Pd₈Si₂P [C2/m, monoclinic] by r²SCAN → states at the Fermi level per eV per atom of its element (Pd 4d) 0.21, states at the Fermi level per eV per atom of its element (Si 3p) 0.32, states at the Fermi level per eV per atom of its element (P 3p) 0.31
Fe2Pt3Cu2 [Cmmm] by r²SCAN → colour CIELAB (L*) 82, colour CIELAB (a*) 1, colour CIELAB (b*) 0.00, colour CIELAB (C*) 2
Sn₂Se₃ [R3̄c, rhombohedral] by r2SCAN+rVV10 (remark: metallic, and in good metals electrons carry most of the heat) → bulk over shear modulus 3.76, longitudinal sound speed 3.62 km/s, transverse sound speed 1.60 km/s, mean sound speed 1.81 km/s, Debye temperature 179 K, minimum lattice thermal conductivity 0.42 W/(m K)
Rh₄Zn₃In [R3̄m, rhombohedral] by r²SCAN → bulk modulus 187 GPa
Ba₂PtAu [Fm3̄m, cubic] by r²SCAN → states at Fermi level with spin-orbit coupling 0.49 per eV per atom
CsTlPb2Cl6 [Amm2] by r2SCAN+rVV10 → mean Bader basin volume (Cs) 39.4 Å³, mean Bader basin volume (Tl) 37.1 Å³, mean Bader basin volume (Pb) 23.8 Å³, mean Bader basin volume (Cl) 34.5 Å³
ordered LiGa₀.₂₅Al₀.₇₅O₂ [R3̄m, rhombohedral] by r2SCAN+SOC → valence spin splitting 0.00 meV, valence spin splitting coefficient α 0.00 eV Å, conduction spin splitting 0.00 meV, conduction spin splitting coefficient α 0.00 eV Å
ZnVF₆ [C2/m, monoclinic] by r2SCAN+U → magnetisation 0.11 T
Cu₂GaF₆ [Pnnm, orthorhombic] by r²SCAN → bulk over shear modulus 2.63, longitudinal sound speed 4.01 km/s, transverse sound speed 2.01 km/s, mean sound speed 2.26 km/s, Debye temperature 289 K, minimum lattice thermal conductivity 0.83 W/(m K)
Ca₇Ga₃N₂ [Cmmm, orthorhombic] by r²SCAN → bulk modulus 49 GPa
AcIr₃Ge₂ [P6/mmm, hexagonal], 193Ir Mössbauer parameters by r²SCAN → isomer shift against Ir metal (Ir) -0.66 mm/s
Yb₈Cl₁₇ [C2/c, monoclinic] by r²SCAN → net spin moment (with spin-orbit coupling) 0.45 μB per formula unit